Calculated properties

| Formula | Space group | Theory | Energy relative to the Ia-3 phase [meV atom⁻¹] |
|---|---|---|---|
| indium oxide (In2O3) | Pnma, no. 62 | DFT (r2SCAN) | 223.8 |